Simulation summary

DFT (r2SCAN) run on InCr4Se8 [F-43m, cubic] finished: 5s orbital population per In atom (occupied states) = 1.0, occupied In 5s band center relative to the Fermi level = -6.62 eV, 5p orbital population per In atom (occupied states) = 1.5, 3d orbital population per Cr atom (occupied states) = 4.7, occupied Cr 3d band center relative to the Fermi level = -2.03 eV, 4p orbital population per Se atom (occupied states) = 4.5
DFT (r2SCAN) run on La8RuGe2 [C2/m, monoclinic] finished: 4s orbital population per Ge atom (occupied states) = 1.4, occupied Ge 4s band center relative to the Fermi level = -7.92 eV, 4p orbital population per Ge atom (occupied states) = 2.9, occupied Ge 4p band center relative to the Fermi level = -1.83 eV
DFT (r2SCAN) run on Hf2PdGa [P4/mmm, tetragonal] finished: 5d orbital population per Hf atom (occupied states) = 3.0, occupied Hf 5d band center relative to the Fermi level = -2.22 eV, 4d orbital population per Pd atom (occupied states) = 9.2, occupied Pd 4d band center relative to the Fermi level = -3.76 eV, 4s orbital population per Ga atom (occupied states) = 1.1, occupied Ga 4s band center relative to the Fermi level = -6.90 eV
r2SCAN+rVV10 run on W3Te2Se2S2 [P3m1, trigonal] finished: 4p orbital population per Se atom (occupied states) = 4.2, occupied Se 4p band centre relative to the VBM = -4.02 eV, 3p orbital population per S atom (occupied states) = 4.3, occupied S 3p band centre relative to the VBM = -4.74 eV
r2SCAN+rVV10 run on SrTa4S8 [P-1] finished: 5d orbital population per Ta atom (occupied states) = 3.9, 3p orbital population per S atom (occupied states) = 4.5, occupied S 3p band center relative to the Fermi level = -3.84 eV
DFT (r2SCAN) run on SrLa4Zn5 [P4/mmm, tetragonal] finished: 5d orbital population per La atom (occupied states) = 2.7, occupied La 5d band center relative to the Fermi level = -1.55 eV, 4f orbital population per La atom (occupied states) = 0.2, occupied La 4f band center relative to the Fermi level = -0.93 eV, 3d orbital population per Zn atom (occupied states) = 10, occupied Zn 3d band center relative to the Fermi level = -7.18 eV
r2SCAN+rVV10 run on Cs3YSb2Te6 [C2/m, monoclinic] finished: 5p orbital population per Cs atom (occupied states) = 6.0, occupied Cs 5p band centre relative to the VBM = -8.92 eV, 4d orbital population per Y atom (occupied states) = 1.8, 5s orbital population per Sb atom (occupied states) = 2.0, occupied Sb 5s band centre relative to the VBM = -8.26 eV, 5p orbital population per Sb atom (occupied states) = 2.6
r2SCAN+U run on CsV2WO8 [P-3m1, trigonal] finished: 2p orbital population per O atom (occupied states) = 4.8, occupied O 2p band center relative to the Fermi level = -4.76 eV
r2SCAN+rVV10 run on Tl2HfI6 [R-3, rhombohedral] finished: 6s orbital population per Tl atom (occupied states) = 2.0, occupied Tl 6s band centre relative to the VBM = -4.07 eV, 6p orbital population per Tl atom (occupied states) = 0.9, 5d orbital population per Hf atom (occupied states) = 2.6, 5p orbital population per I atom (occupied states) = 5.2, occupied I 5p band centre relative to the VBM = -1.63 eV
r2SCAN+U run on chromium(III) arsenate [I41md, tetragonal] finished: 3d orbital population per Cr atom (occupied states) = 4.0, occupied Cr 3d band centre relative to the VBM = -2.56 eV, 4s orbital population per As atom (occupied states) = 0.7, occupied As 4s band centre relative to the VBM = -10.86 eV, 4p orbital population per As atom (occupied states) = 1.2, occupied As 4p band centre relative to the VBM = -7.03 eV
DFT (r2SCAN) run on Zr4Mo3 [P6/mmm] finished: 4d orbital population per Zr atom (occupied states) = 3.0, occupied Zr 4d band center relative to the Fermi level = -1.40 eV, 4d orbital population per Mo atom (occupied states) = 5.3, occupied Mo 4d band center relative to the Fermi level = -2.01 eV
r2SCAN+rVV10 run on celecoxib form III (C17H14F3N3O2S) finished: 2p orbital population per C atom (occupied states) = 2.7, occupied C 2p band centre relative to the VBM = -4.86 eV, 1s orbital population per H atom (occupied states) = 0.7, occupied H 1s band centre relative to the VBM = -5.86 eV, 2p orbital population per O atom (occupied states) = 4.8, occupied O 2p band centre relative to the VBM = -3.56 eV
DFT (r2SCAN) run on CaBi2Al2O7 [R32, rhombohedral] finished: 2p orbital population per O atom (occupied states) = 5.1, occupied O 2p band centre relative to the VBM = -1.87 eV
DFT (r2SCAN) run on MgCu5Ge2 [P4/mmm, tetragonal] finished: 3d orbital population per Cu atom (occupied states) = 9.8, occupied Cu 3d band center relative to the Fermi level = -3.64 eV, 4s orbital population per Ge atom (occupied states) = 1.6, occupied Ge 4s band center relative to the Fermi level = -9.32 eV, 4p orbital population per Ge atom (occupied states) = 3.7, occupied Ge 4p band center relative to the Fermi level = -4.18 eV
DFT (r2SCAN) run on cobalt monophosphide [Cmc21, orthorhombic] finished: 3d orbital population per Co atom (occupied states) = 8.0, occupied Co 3d band center relative to the Fermi level = -2.41 eV, 3p orbital population per P atom (occupied states) = 3.5, occupied P 3p band center relative to the Fermi level = -5.02 eV
r2SCAN+U run on CsFe(SO4)2 [P-3m1, trigonal] finished: 5p orbital population per Cs atom (occupied states) = 6.0, occupied Cs 5p band centre relative to the VBM = -5.34 eV, 3d orbital population per Fe atom (occupied states) = 5.6, occupied Fe 3d band centre relative to the VBM = -6.10 eV, 3p orbital population per S atom (occupied states) = 1.2, occupied S 3p band centre relative to the VBM = -6.10 eV